DFT results

4-atom Mo cluster on bare Ti-terminated TiN(111), most stable configuration found, no reaction with the surface / r²SCAN+rVV10 (remark: this method missed its lab check; the program warned about an electronic state; the slab's magnetism may be an artefact) / E_b = [n E_adatom/slab − E_cluster/slab − (n − 1) E_slab]/n: 0.94 eV / E_(N−1) + E_1 − E_N (adsorbed clusters and isolated adatom): 1.44 eV / energy per atom relative to the bulk metal: 1.07 eV / binding energy per atom relative to free atoms (positive = bound): 4.92 eV / energy cost of dividing into two surface-bound clusters with 2 and 2 atoms: 0.90 eV
6-atom Bi cluster on the bare α-Al2O3(0001) surface, most stable configuration found, no reaction with the surface / GGA-PBEsol (remark: the same calculation in r2SCAN+rVV10 missed its lab check) / E_b = [n E_adatom/slab − E_cluster/slab − (n − 1) E_slab]/n: 1.60 eV / E_(N−1) + E_1 − E_N (adsorbed clusters and isolated adatom): 2.04 eV / binding energy per atom relative to free atoms (positive = bound): 2.60 eV / energy cost of dividing into two surface-bound clusters with 4 and 2 atoms: 0.90 eV / energy cost of dividing into two surface-bound clusters with 3 and 3 atoms: 1.27 eV
Au_2/ML-MoS2 (ML = monolayer), most stable configuration found, no reaction with the surface / rev-vdW-DF2 (remark: the same calculation in r2SCAN+rVV10 missed its lab check) / E_b = [n E_adatom/slab − E_cluster/slab − (n − 1) E_slab]/n: 0.94 eV / E_(N−1) + E_1 − E_N (adsorbed clusters and isolated adatom): 1.89 eV / energy per atom relative to the bulk metal: 1.52 eV / binding energy per atom relative to free atoms (positive = bound): 1.85 eV
Cu_2 cluster on NH2/H-terminated Si(100)-(2×1) (one NH2 and one H per dimer, all NH2 on the same side of the dimer row), most stable configuration found, no reaction with the surface / GGA-PBEsol (remark: the same calculation in r2SCAN+rVV10 missed its lab check; an atom lies within the surface; may include a change of the surface itself; includes the cost of raising sunken adatoms to the surface; a much lower form may have been missed; rests on an intact structure that is metastable against reacting with the surface) / E_b = [n E_adatom/slab − E_cluster/slab − (n − 1) E_slab]/n: 0.23 eV / E_(N−1) + E_1 − E_N (adsorbed clusters and isolated adatom): 0.47 eV